{"compound": "NaMnSi2O6", "space_group": "No. 15", "method": "HSE06", "redshift of the HSE06 gap E_g upon FM alignment of the moments [eV]": 0.15, "HSE06 energy gap of the FM spin configuration [eV]": 2.95}
{"compound": "Cr(SeO4)F", "space_group": "No. 15", "method": "HSE06", "redshift of the HSE06 gap E_g upon FM alignment of the moments [eV]": 0.53, "HSE06 energy gap of the FM spin configuration [eV]": 3.83}
{"compound": "BeMnF4", "space_group": "No. 141", "method": "HSE06", "redshift of the HSE06 gap E_g upon FM alignment of the moments [eV]": 0.30, "HSE06 energy gap of the FM spin configuration [eV]": 6.46}
{"compound": "CsCrF3", "space_group": "C2/c", "method": "HSE06", "redshift of the HSE06 gap E_g upon FM alignment of the moments [eV]": 0.29, "HSE06 energy gap of the FM spin configuration [eV]": 3.82}
{"compound": "elpasolite Rb2KCrF6", "method": "HSE06", "redshift of the HSE06 gap E_g upon FM alignment of the moments [eV]": 0.04, "HSE06 energy gap of the FM spin configuration [eV]": 6.02}
{"compound": "NaMnF5", "space_group": "No. 4", "method": "HSE06", "redshift of the HSE06 gap E_g upon FM alignment of the moments [eV]": 0.43, "HSE06 energy gap of the FM spin configuration [eV]": 4.60}
{"compound": "rhombohedral FeF3", "method": "HSE06", "redshift of the HSE06 gap E_g upon FM alignment of the moments [eV]": 1.55, "HSE06 energy gap of the FM spin configuration [eV]": 3.90}
{"compound": "K3FeF6", "space_group": "No. 225", "method": "HSE06", "redshift of the HSE06 gap E_g upon FM alignment of the moments [eV]": 0.13, "HSE06 energy gap of the FM spin configuration [eV]": 5.29}
{"compound": "cubic RbMnF3", "method": "HSE06", "redshift of the HSE06 gap E_g upon FM alignment of the moments [eV]": 1.37, "HSE06 energy gap of the FM spin configuration [eV]": 4.11}
{"compound": "MnAlF5", "space_group": "Cmcm", "method": "HSE06", "redshift of the HSE06 gap E_g upon FM alignment of the moments [eV]": 0.27, "HSE06 energy gap of the FM spin configuration [eV]": 5.81}
{"compound": "MnICl", "space_group": "C2/m", "method": "HSE06", "redshift of the HSE06 gap E_g upon FM alignment of the moments [eV]": 0.30, "HSE06 energy gap of the FM spin configuration [eV]": 3.49}
{"compound": "CrF2", "space_group": "P21/c", "method": "HSE06", "redshift of the HSE06 gap E_g upon FM alignment of the moments [eV]": 0.16, "HSE06 energy gap of the FM spin configuration [eV]": 3.73}